Computed values

crystal & space group & method & density of states within about 0.4 eV of the Fermi level [states/eV per atom] \\
\hline
Ba2 Pt1 Si1 & R3m, No. 160 & optB86b-vdW & 0.772 \\